cobalt in P6_3/mmc, brittle cleavage along a (0001) sheet of Zr solutes occupying Co lattice sites, Γ_Zr = 4.78 nm⁻² (1 per 4 primitive 2D cells), cell charge q = 0, cleaved between atomic planes spaced by 1.98 Å
functional: r2SCAN+rVV10 on rescaled PBEsol geometries
remark: not checked against measurements
W_sep(with Zr) − W_sep(pure) per Zr atom for rigid cleavage: -0.42 eV
σ_max of the rigid traction–separation curve (estimated at the PBEsol peak position): 32.0 GPa
relative change in cohesive strength vs. the pure crystal (estimated at the separation where the PBEsol traction peaks): -13.0 %